Calculated properties

Calculations on Fe in an interstitial position in gallium monoarsenide (GaAs) (overall spin moment 4 μB when the defect charge is +2, 3 μB when it is +1, metastable arrangement when it is +1) with HSE yield a mass-weighted displacement ΔQ between the charge states (+2/+1) of 2.09 amu^½ Å and a largest displacement of an atom between the charge states (+2/+1) of 0.12 Å.

Calculations on a Si atom (bonded to 2 O at 1.63 to 1.66 Å, 1 N at 1.72 Å and 1 Si at 2.30 Å; 1.4 Å from the defect's centre; 0.5 Å into the amorphous SiO2 from the interface) at an O vacancy (charge 0; 0.2 Å into the amorphous SiO2 from the interface) in a stack of SiO2 over Si3N4 with r2SCAN ΔSCF on HSE06 geometries (remark: atoms' shifts narrowly missed their lab check; one small model of the interface; the frozen core made Si's shifts 12% too large in test molecules) yield a core-level Si 2p binding-energy shift (relative to the same atom without the defect) of -0.99 eV.